{"formula": "β-phase Si3N4(0001) with mixed surface termination, 6.0 NH2 plus 6.0 NH per nm²", "case": "etch step (*N)2(*NH)Si(NH2) + HBr(g) → (*N)2(*NH)SiBr + NH3(g) (HBr replacing NH2), lateral cell area of 1.50 nm²", "xc": "r2SCAN+rVV10", "length of the Si–Br bond formed in the reaction, in the product geometry [Å]": 2.29}